Computed values

monoclinic LiBi4Nb3O14 (C2/c), +3% shear strain between [001] and [010] by PBEsol => hole conductivity effective mass (directional harmonic mean) 1.209 mₑ, total energy per atom referenced to zero strain 2.127 meV/atom, τ 1.690 GPa
tetragonal silicon ditelluride (SiTe2) (I4/mcm) by PBEsol+D3(BJ)+SOC (remark: doubtful: the gap is so narrow that the bands may be inverted) => hole conductivity effective mass (directional harmonic mean) 1.452 mₑ
monoclinic C12H12S4 (P21/c), at 2 GPa by optB88-vdW => hole conductivity effective mass (directional harmonic mean) 0.744 mₑ
ZnHgSSe (P3m1) by PBEsol (remark: doubtful: the gap is so narrow that the bands may be inverted) => hole conductivity effective mass (directional harmonic mean) 0.104 mₑ
triclinic C2H6N10O2 (P-1), at 4.5 GPa by HLE16 (remark: doubtful) => hole conductivity effective mass (directional harmonic mean) 3.648 mₑ
Al2IBr (C2/m) by r2SCAN+D3(BJ) => hole conductivity effective mass (directional harmonic mean) 0.297 mₑ
PbSb2O6 (P-31m), +1.5% uniaxial strain along [1-100], other dimensions held by LDA => hole conductivity effective mass (directional harmonic mean) 0.723 mₑ, total energy per atom referenced to zero strain 2.301 meV/atom, σ_uniaxial (tensile > 0) 3.335 GPa
tetragonal Sr2Ca2Sb2S (I4/mmm), +2.25% shear strain between [001] and [110] by r2SCAN => hole conductivity effective mass (directional harmonic mean) 0.397 mₑ, total energy per atom referenced to zero strain 1.042 meV/atom, τ 0.445 GPa
trigonal silicon carbide (SiC) (P3m1), +2% biaxial strain in the (11-20) plane, other dimensions held by PBEsol => hole conductivity effective mass (directional harmonic mean) 0.603 mₑ, total energy per atom referenced to zero strain 14.47 meV/atom, direction-averaged in-plane stress σip (positive for tension) 10.76 GPa [experiment: unstrained SiC (4H, P63mc): hole mass 1 m_e (300 K)]
tetragonal ZnAc2O4 (I4/mmm), +0.5% biaxial strain in the (001) plane by AK13 => hole conductivity effective mass (directional harmonic mean) 0.771 mₑ
cubic NaCaSb (F-43m) by N12 => hole conductivity effective mass (directional harmonic mean) 1.841 mₑ, median of the optical transition energies 3.420 eV
tetragonal Lu3O4I (P4/mmm) by PBEsol (remark: doubtful) => hole conductivity effective mass (directional harmonic mean) 1.148 mₑ
rhombohedral lithium nitrate (LiNO3) (R-3c), +1.5% uniaxial strain along [1-100] by PBEsol (remark: doubtful) => hole conductivity effective mass (directional harmonic mean) 3.485 mₑ
trigonal KFeAlH6 (P312) by HSEsol (remark: doubtful) => hole conductivity effective mass (directional harmonic mean) 9.100 mₑ
Bi2ScS4Cl (C2/m), at 1.5 GPa by r2SCAN => hole conductivity effective mass (directional harmonic mean) 0.665 mₑ
tetragonal PbB2Te4 (I422) by PBEsol => hole conductivity effective mass (directional harmonic mean) 0.304 mₑ, shear modulus (VRH average) 21.00 GPa, E_Hill 53.23 GPa, second-order elastic constant C11 55.26 GPa, second-order elastic constant C12 27.85 GPa